{"compound": "α-cristobalite SiO₂(101) at a hydroxyl coverage of 4.9 nm⁻² (one OH per silanol Si)", "system": "reaction O-Ta(NMe2)4* + H2S → O-Ta(NMe2)3(SH)* + HNMe2 (co-reactant's ligand exchange; following O-H* + Ta(NMe2)5 → O-Ta(NMe2)4* + HNMe2; the grafted Ta is bonded to one O of the surface), 1.63 nm² cell", "method": "HSE06-D3(BJ)//r²SCAN+rVV10 with a ωB97M-V cluster correction", "remark": "not checked against measurements", "adsorption energy before reaction (negative if bound) [eV]": -0.45, "reaction energy (from the separated reactants to the separated products) [eV]": -0.53, "reaction energy (from the separated reactants to the adsorbed products, before desorption) [eV]": -1.35, "desorption energy of the gaseous product [eV]": 0.82}